{"compound": "tetragonal Nb2Te", "space_group": "P4/nmm", "method": "HSE06+D3(BJ)", "density of states within about 0.2 eV of the Fermi level [states/eV per atom]": 0.501}
{"compound": "tetragonal Ta2Cu2In", "space_group": "I4/mmm", "method": "PET-OMAD-S (machine-learned potential)", "elastic constant C11 [GPa]": 151.9, "elastic constant C12 [GPa]": 158.4, "elastic constant C13 [GPa]": 78.69, "elastic constant C33 [GPa]": 215.2, "elastic constant C44 [GPa]": 26.46}
{"compound": "rhombohedral Si4GeSn3", "space_group": "R3m", "system": "ε_biax = -2% in the (0001) plane", "method": "r2SCAN meta-GGA", "density of states within about 0.2 eV of the Fermi level [states/eV per atom]": 0.188, "energy relative to the unstrained cell [meV/atom]": 8.812, "mean in-plane stress, positive in tension [GPa]": -2.881}
{"compound": "MgYIr2Ga2", "space_group": "P-3m1", "system": "-1% biaxial strain in the (0001) plane", "method": "r2SCAN meta-GGA", "lattice constant a [Å]": 4.273, "lattice constant c [Å]": 6.601, "density [g/cm³]": 10.13, "mean distance to the nearest neighbour [Å]": 2.624, "shortest distance from Ir to its first shell of neighbours [Å]": 2.483, "longest distance from Ir to its first shell of neighbours [Å]": 2.729}